Calculated properties

ZnNaRbS2 [No. 15] | r2SCAN+D3(BJ)-ATM | mean electron effective mass: 0.28 m_e
HgPb5Se3Te3 [No. 156] | revTPSS | mean electron effective mass: 0.18 m_e
VCu2AuSe4 [No. 111] | mBJ | mean electron effective mass: 1.95 m_e
IrNaS2 [No. 166] | PBEsol | mean electron effective mass: 0.35 m_e
RhLiCs2Cl6 [No. 164] | PBEsol (remark: doubtful) | mean electron effective mass: 1.82 m_e
ReAlSn [I4mm] | WC (remark: doubtful: the gap is so narrow that the bands may be inverted) | mean electron effective mass: 0.39 m_e
B3N2P [No. 119] | GAM | mean electron effective mass: 0.48 m_e
Cu2HgIn2Se3S2 [Cm] | HSE06 | mean electron effective mass: 0.09 m_e
TeSePtS6 [No. 8] | HSE06+D3(BJ) | mean electron effective mass: 0.52 m_e
Sr3Al2As3P [C2] | LDA | mean electron effective mass: 0.53 m_e
HfAuGa [F-43m] | TM | mean electron effective mass: 0.34 m_e
ordered Mg0.8Hg0.2Se0.2Te0.8 [No. 44] | r2SCAN | mean electron effective mass: 0.22 m_e
PtSrH2 [No. 166] | WC | mean electron effective mass: 0.29 m_e
ZnCsAs [No. 187] | r2SCAN | mean electron effective mass: 0.09 m_e
K3Ta2AsO9 [P-3m1] | r2SCAN+D3(BJ)-ATM | mean electron effective mass: 0.70 m_e
Cu4MnMgSi2S8 [No. 6] | TASK | mean electron effective mass: 1.41 m_e
B5N3PAs [No. 44] | r2SCAN+SOC | mean electron effective mass: 0.34 m_e
MgLiRbS2 [No. 119] | LDA (remark: doubtful) | mean electron effective mass: 0.28 m_e
ZrCu2STe2 [No. 12] | r2SCAN | mean electron effective mass: 0.93 m_e
K2SiF2Cl4 [No. 12] | PBEsol | mean electron effective mass: 0.62 m_e
MgCdZnO3 [Imm2] | rev-vdW-DF2 | mean electron effective mass: 0.19 m_e
rock-salt SrO, pressurized to 8 GPa | PBEsol | mean electron effective mass: 0.48 m_e; vs experimental value: SrO (Fm-3m) at ambient pressure: electron mass 0.77 m_e (polaron, Hall mobility)
Al4ZnP4S [No. 160] | optB86b-vdW | mean electron effective mass: 0.36 m_e
CsSrCO3F [P-6m2] | PBEsol | mean electron effective mass: 0.51 m_e
CdK2GeS4 [No. 82] | r2SCAN | mean electron effective mass: 0.38 m_e
ZnCdMgS3 [No. 1] | TASK | mean electron effective mass: 0.29 m_e
NbOClBr2 [No. 5] | HSE06+D3(BJ) | mean electron effective mass: 3.87 m_e
ordered Ba0.25Sr0.5Ca0.25Se [No. 10] | LDA (remark: doubtful) | mean electron effective mass: 0.39 m_e
Cd5ZnS4Se2 [No. 8] | optB88-vdW | mean electron effective mass: 0.10 m_e
RbMgZnBO3Br2 [R3] | vdW-DF-cx | mean electron effective mass: 0.45 m_e
ReSSe [F-43m] | PBEsol | mean electron effective mass: 0.42 m_e
SrGe2I6 [No. 12] | rVV10 | mean electron effective mass: 0.45 m_e